ZrBeB (space group No. 194); r²SCAN; calculated density 5.24 g/cm3; formation energy with respect to competing phases 20 meV per atom; E<sub>coh</sub> 5.86 eV atom⁻¹; N(E<sub>F</sub>) 0.36 per eV per atom
Cu<sub>2</sub>BeSiO<sub>4</sub> (space group No. 7); r²SCAN; calculated density 4.91 g/cm3; formation energy with respect to competing phases 155 meV per atom; E<sub>coh</sub> 5.35 eV atom⁻¹